Cu5Zn2Al [No. 139]
functional: HSE
calculated band gap: 0.00 eV

Pb4SnSe4Te [Cm], (010) surface, 4.3 Å film
functional: r²SCAN
ionization energy: 4.74 eV

Ag7Al [I4/mmm], (100) surface, 6.1 Å film
functional: DFT-LDA
remark: doubtful: it includes the strain energy of another functional's geometry
γ_surf: 1.44 J/m^2

Ba4InO [No. 88], (001)-oriented surface, d_slab = 9.0 Å
functional: r²SCAN
mean distance to the closest neighbouring atom: 2.697 angstrom
film thickness (nucleus to nucleus): 7.392 angstrom
shortest interatomic distance: 2.481 angstrom

AgAlSe2 [No. 166], (10-10)-oriented surface, d_slab = 4.3 Å
functional: DFT-LDA
remark: doubtful
work function Φ: 5.35 eV

ScRhNi4 [F-43m], Cu substituting for Ni, 1 in 16
functional: GGA-PBEsol
lattice parameter a: 6.660 angstrom
mean dopant–neighbour distance over the 6 closest atoms: 2.371 angstrom
per-atom volume change ΔV/V0: 0.420 %

In3Ga5Se6S2 [Pm], Si substituting for Ga (site 4 of 5), 1 in 10
functional: r2SCAN+D3(BJ)-ATM
remark: doubtful
substitution energy E_sub: 1.91 eV

MgCo6AsP3 [No. 187]
functional: HSE
density of states within about 0.4 eV of the Fermi energy: 0.403 states/eV per atom